DFT results

YScPd [Pnma] by r²SCAN → Y 4d orbital occupancy per atom 2.1, Y 4d-band center vs. E_F (occupied states) -1.61 eV, Sc 3d orbital occupancy per atom 1.8, Sc 3d-band center vs. E_F (occupied states) -1.47 eV, Pd 4d orbital occupancy per atom 9.2, Pd 4d-band center vs. E_F (occupied states) -3.58 eV
NaLuFeO3 [Cmcm] by r2SCAN+U → nearest-neighbour bond length d(Fe–O) 1.87 Å, nearest-neighbour bond length d(Lu–O) 2.18 Å, nearest-neighbour bond length d(Na–O) 2.42 Å